Calculated properties

- rhombohedral Cd2 S1 Te1 (R3m): PBE+D4 calculated E_LUMO − E_HOMO 0.038 eV
- monoclinic C5 Mo6 (110) (C2/m), film thickness 13.3 Å: r²SCAN calculated E_g 0.00 eV
- LiAg3 (I4/mmm): LDA electronic DOS in a window of about ±0.2 eV centered on the Fermi energy 0.282 states/eV per atom, mean magnitude of the group velocity on the Fermi surface 10.82 10⁵ m/s
- Al1 Sb1, neutral Al vacancy defect, 32-atom supercell: PBEsol (remark: doubtful: the moment doesn't fit the electron count, so bands are partly filled on this k-mesh) calculated largest eigenvalue gap in the neighborhood of the Fermi level 0.844 eV, calculated E_LUMO − E_HOMO 0.000 eV [experimental value: undoped Al1 Sb1 (zincblende, F-43m): band gap = 1.6 eV (0 K)]
- rhombohedral Na1 O2 Sc1 (R-3m), Mg replacing Na, 1-in-7 doping, with +4.5% equibiaxial strain parallel to (0001): LDA (remark: doubtful: it includes the strain energy of another functional's geometry) substitution energy 1.24 eV
- zinc-blende SiGe (110) (F-43m), 7.8 Å thick hydrogen-passivated film: PBE0@PBE calculated minimum direct band gap 2.491 eV
- cubic Al3 In1 N4 (Pm-3m), Ti replacing In, on 1 of 4 sublattice sites: PBE cell length a 4.254 Å, average distance from the dopant site to its 6 nearest neighbors 2.065 Å, relative variation of the volume per atom -2.127 %
- monoclinic La1 O4 Ta1 (010) (P2/c), film thickness 17.0 Å: r²SCAN ionisation energy 7.03 eV
- monoclinic Mg3 O4 Zn1 (010) (C2/m), film thickness 6.0 Å: PBEsol surface energy per unit area 2.06 J/m2
- CuSe2 (Pnnm), (001) surface, 9.5 Å film: r²SCAN workfunction 5.27 eV
- orthorhombic PtSi (001) (Pnma), film thickness 9.0 Å: r²SCAN workfunction 4.90 eV [experimental value: PtSi (Pnma): work function = 5.4 eV (approximate mid-value of reported values)]
- Ba2GeSi (Amm2), neutral Ge-on-Si antisite, 28-atom cell: PBEsol electronic DOS in a window of about ±0.4 eV centered on the Fermi energy 0.440 states/eV per atom
- In3GaTe2Se2 (Cm): r2SCAN+D4 (remark: doubtful: it includes the strain energy of another functional's geometry) ΔE_f -0.52 eV atom⁻¹
- KO3Cl phase II (R3m), Rb substituting for K, 1 in 7: r²SCAN (remark: doubtful: it includes the strain energy of another functional's geometry) substitution energy -0.02 eV
- orthorhombic O4 Ti1 V1 (010) (Cmmm), film thickness 9.8 Å: PBEsol electronic DOS in a window of about ±0.2 eV centered on the Fermi energy 0.347 states/eV per atom, degree of spin polarisation around E_F 99.14 %, largest atomic spin magnetic moment 0.994 μB
- rhombohedral C2 Hf1 Zr1 (10-10) (R-3m), film thickness 3.8 Å: PBEsol average nearest-neighbor distance 2.161 Å, height difference between the highest and lowest nuclei in the film 2.321 Å, minimum interatomic distance 2.133 Å